Computed values

Formula & Method & Remark & Result \\
\hline
BN(0001) (P6$_{3}$/mmc)/ZnPdF$_{6}$(0001) (R$\bar{3}$) heterointerface & r2SCAN+rVV10 with HSE06 band edges & - & ΔE$_{v}$ (film relative to the substrate) 3.08 eV; ΔE$_{c}$ (film relative to the substrate) 4.70 eV \\
BeSe(110) (F$\bar{4}$3m) contacted by Pt(111) (Fm$\bar{3}$m), coincidence cell 2 & r2SCAN+rVV10 with HSE06 band edges & this method failed a lab check: a barrier's change between two metals on one substrate & Schottky barrier height for electrons 1.73 eV; Schottky barrier height for holes 1.61 eV \\
SiO$_{2}$(101) (P4$_{1}$2$_{1}$2) on top of Sr$_{3}$V$_{2}$O$_{8}$(0001) (R$\bar{3}$m) & r2SCAN+rVV10 & - & ideal work of separation 2.14 J m⁻²; smallest cross-interface atomic separation 1.59 Å; interface dipole 5.39 eV \\
CaF$_{2}$(110) (Fm$\bar{3}$m) contacted by NbRh$_{3}$(110) (Pm$\bar{3}$m) & r2SCAN+rVV10 with HSE06 band edges & this method failed a lab check: a barrier's change between two metals on one substrate & Schottky barrier height for electrons 2.88 eV; Schottky barrier height for holes 6.61 eV \\
TiO$_{2}$(001) (anatase structure)/CuZn(110) interface & r2SCAN+rVV10 & - & interlayer distance at the interface 1.31 Å \\
CsPbF$_{3}$(100) (Pm$\bar{3}$m) on top of CaO(100) (Fm$\bar{3}$m) & r2SCAN+rVV10 & - & ideal work of separation 0.784 J m⁻²; smallest cross-interface atomic separation 2.30 Å; interface dipole 0.710 eV \\
Gd$_{3}$NbO$_{7}$(010) (Cmcm) contacted by HoS(100) (Fm$\bar{3}$m) & r2SCAN+rVV10 with HSE06 band edges & this method failed a lab check: a barrier's change between two metals on one substrate; 4f levels left out & Schottky barrier height for electrons 0.728 eV; Schottky barrier height for holes 3.53 eV \\
P-3m1 Pr2O3(0001) on C2/c LaNbO4(110), fit 2 & r2SCAN+rVV10 & - & ideal work of separation 1.09 J m⁻²; smallest cross-interface atomic separation 2.37 Å; interface dipole 0.811 eV \\
amorphous Hf0.6Y0.4O1.8 on GaN & DFT-r2SCAN & a learned potential made the glass & density ρ of the insulating film 7.38 g/cc; electronic dielectric constant of the gate insulator 3.93 \\
W(110) (Im$\bar{3}$m) on top of MgTe(10$\bar{1}$0) (P6$_{3}$mc), coincidence cell 3 & r2SCAN+rVV10 & - & smallest cross-interface atomic separation 2.78 Å; interface dipole 0.115 eV \\
2D heterostructure BN/GeSe & HSE06 with r2SCAN's spin-orbit shift & - & theoretical energy gap of the bottom layer 1.82 eV; theoretical energy gap of the top layer 5.65 eV \\
Ag(100) (Fm$\bar{3}$m) on top of 4H SiC(10$\bar{1}$0) & r2SCAN+rVV10 & this method failed a lab check: work of separation & ideal work of separation 2.11 J m⁻² \\
AgBr(111) (Fm$\bar{3}$m) on top of AgYTe$_{2}$(101) (P$\bar{4}$2$_{1}$m) & r2SCAN+rVV10 & - & ideal work of separation 1.15 J m⁻²; smallest cross-interface atomic separation 2.70 Å; interface dipole 0.444 eV \\
MgAl$_{2}$O$_{4}$(110) (Fd$\bar{3}$m) on top of Sr$_{2}$Nb$_{2}$O$_{7}$(010) (Cmc2$_{1}$) & r2SCAN+rVV10 & - & ideal work of separation 1.23 J m⁻²; smallest cross-interface atomic separation 1.86 Å; interface dipole 0.928 eV \\
ZnSe(110) (F$\bar{4}$3m) contacted by HoTe(100) (Fm$\bar{3}$m) & r2SCAN+rVV10 with HSE06 band edges & this method failed a lab check: a barrier's change between two metals on one substrate; 4f levels left out & Schottky barrier height for electrons 0.456 eV; Schottky barrier height for holes 1.89 eV \\
ScPtSb(100) (F$\bar{4}$3m) on top of BaTiO$_{3}$(100) (P4mm) & r2SCAN+rVV10 & - & ideal work of separation 1.44 J m⁻²; smallest cross-interface atomic separation 2.05 Å; interface dipole 0.0322 eV \\
2D heterostructure ZrSe$_{3}$/WS$_{2}$ & r2SCAN+rVV10 with HSE06 band edges & - & ΔE$_{c}$ (top layer relative to the bottom layer) -0.796 eV \\
GeTe(100) (Fm$\bar{3}$m) on top of AgCl(100) (Fm$\bar{3}$m) & r2SCAN+rVV10 & - & ideal work of separation 0.523 J m⁻²; smallest cross-interface atomic separation 2.77 Å; interface dipole -0.730 eV \\
WC/GaAs(110) contact & DFT-r2SCAN & - & interface energy per unit area 2.65 J m⁻² \\
amorphous HfO$_{2}$–Au$_{3}$Mg interface & r2SCAN with HSE06 band edges & a learned potential made the glass; doubtful & Schottky barrier height for holes 3.91 eV \\
P6/mmm YSi2(10-10) on P4/nmm ThOS(001) & r2SCAN+rVV10 & this method failed a lab check: work of separation & ideal work of separation 0.932 J m⁻² \\
WN(0001) (P$\bar{6}$m2) on top of In(101) (I4/mmm) & r2SCAN+rVV10 & - & ideal work of separation 3.22 J m⁻²; smallest cross-interface atomic separation 2.71 Å; contact potential difference 1.27 eV \\
NiSi(111) (Pnma) on top of WC(10$\bar{1}$0) (P$\bar{6}$m2) & r2SCAN+rVV10 & - & ideal work of separation 3.71 J m⁻²; smallest cross-interface atomic separation 1.84 Å; contact potential difference -0.957 eV \\
GaP$_{0.4375}$As$_{0.5625}$/In$_{0.5625}$Ga$_{0.4375}$As$_{0.3125}$P$_{0.6875}$ heterostructure, (110) orientation, at the in-plane lattice constant of GaAs & HSE06 with spin–orbit coupling & - & ΔE$_{c}$ (second layer relative to the first layer) -0.169 eV; ΔE$_{v}$ (first layer relative to the second layer) 0.0345 eV; theoretical energy gap of the first layer 1.59 eV; theoretical energy gap of the second layer 1.46 eV \\